Within DFT (r2SCAN), Hg substituting for Na (site 3 of 3) in Na3BiO4 in P2/c (1 in 12) is found to have a substitution energy E_sub of 3.14 eV.

Mn at the Zn position (Mn_Zn) (site 1 of 3) in MgZn3O4 in Cm, No. 8 (under -2.4% of biaxial strain in the (11-20) plane, 1 in 12) was studied in DFT (r2SCAN), where its substitution energy E_sub equals -0.36 eV.

Within rVV10, Ba at the Sr position (Ba_Sr) in tetragonal strontium acetylide (1 in 8) is found to have a substitution energy E_sub of 0.38 eV.

Cd at the Ga position (Cd_Ga) in chalcopyrite lithium gallium ditelluride in I-42d, No. 122 (1 in 10) was studied in DFT (r2SCAN), where its substitution energy E_sub equals 0.94 eV.

Within MACE-MPA-0+D3(BJ) (machine-learned potential), As at the Se position (As_Se) (site 1 of 3) in Zn6S2Se3Te in P3m1, No. 156 (1 in 9) is found to have a substitution energy E_sub of 1.54 eV.

Ta at the Ti position (Ta_Ti) in titanium(III) nitride (1 in 16) was studied in DFT (LDA) (remark: doubtful: it includes the strain energy of another functional's geometry), where its substitution energy E_sub equals 1.59 eV.

Within PET-OMat-S (machine-learned potential), N substituting for C in SiC in I-4m2 (under +1% of biaxial strain in the (001) plane, 1 in 27) is found to have a substitution energy E_sub of -1.35 eV.

Ga at the Fe position (Ga_Fe) in FeNiB2 in Amm2, No. 38 (1 in 6) was studied in DFT (PBE), where its substitution energy E_sub equals 2.59 eV.